Calculated properties

## orthorhombic Ti3HfO8 in Cmmm, -0.5% (001) biaxial strain
LDA results
average volume per atom: 10.5 Å^3/atom

## trigonal Nb2TaTiN4 in P3m1
r²SCAN results
remark: doubtful: it includes the strain energy of another functional's geometry
E_form: -1.43 eV per atom